Calculated properties

formula, system, functional, remark, shift of the top interface's electron barrier from the unmodified interface's [eV]
a shorted capacitor of polar (Pca21) Hf0.5Zr0.5O2 (001) between Mo(110) electrodes, "8 cation planes thick, ordered alloy, bcc Mo strained to fit the film, abrupt single-domain model, polarization counted from cubic fluorite, with W in place of the metal of the electrode's first plane at its top interface, polarized toward the top interface", RPBE on r²SCAN+rVV10 geometries, not checked against measurements, 0.47